Simulation summary

Compound  Space group  System  Functional  Remark  Result  measured
ScInSe2O8  P-3m1  -  HSE06+BSE  -  median optical transition energy 6.335 eV  -
Zr3Ge4  Cmcm  -  rMS-RPBEl  -  theoretical E_g 0.00 eV  -
AgCd2AlSe4  Cm  -1.5% axial strain in the [100] direction  HSE06 hybrid DFT  -  longest Cd bond length in the first coordination shell 2.761 Å; average transverse strain 0.492 %  -
Pd2TeSeO6  Cm  -  GW (G0W0 from HSE06)  -  theoretical E_g 3.04 eV  -
Ba4Sn2Bi5  P2/m  -  PET-OMat-S (machine-learned potential)  -  Hill shear modulus 11.62 GPa; E_VRH 30.78 GPa; Poisson's ratio (Voigt–Reuss–Hill average) 0.325; polycrystalline longitudinal sound velocity 2.513 km s⁻¹; transverse acoustic velocity v_T in polycrystalline form 1.281 km s⁻¹; Debye characteristic temperature from elastic data 126.0 K  -
Ba2Sr2Se3Te  I4/mmm  under 2 GPa  DFT-LDA  -  m_h* (harmonic average over directions) 0.365 m₀  -
In8Ga2AsPSb8  C222  -  DFT (PBEsol)  -  volume per atom 31.7 Å^3/atom  -
Mn3As2O8  P-1  -  r2SCAN meta-GGA  not the ground state  average electron effective mass 0.37 m₀  -
columbium carbide  P-6m2  -  DFT-LDA  -  density of states within about 0.2 eV of the Fermi energy 0.842 states/eV per atom; mean carrier speed at the Fermi energy 3.561 10⁵ m/s  -
Co6NiPd  Pm  -  HSE06 hybrid DFT  -  theoretical E_g 0.00 eV  -
La6GdSe8  Fm-3m  -  DFT (PBEsol)  -  density of states within about 0.4 eV of the Fermi energy 0.833 states/eV per atom; spin polarization ratio near the Fermi energy -39.58 %; maximum local spin moment 6.867 Bohr magnetons  -
MgPb3S3Se  R3m  -  BLYP  -  theoretical E_g 0.75 eV  -
chromium(IV) oxide  R3m  -  rev-vdW-DF2  -  Hill shear modulus 55.31 GPa; E_VRH 140.3 GPa; C11 466.8 GPa; C12 154.6 GPa; C13 13.75 GPa; C33 57.35 GPa  -
cubic stannous telluride  -  -  M06-2X  -  E_onset (α = 10 μm⁻¹) 2.425 eV; reflectance (589 nm) 49.10 %; RI at 589 nm 5.682; 589 nm extinction coefficient 0.001; RI at 193 nm 0.578; 193 nm extinction coefficient 3.044  refractive index = 6.5 (rock salt, 300 K)
Cd2GePbP4  I-4  -  SevenNet-0 (machine-learned potential)  -  heat of formation 0.03 eV/atom  -
HfZrW4  F-43m  in the unit cell of HfZrCo4  HSE06 hybrid DFT  -  theoretical E_g 0.00 eV  -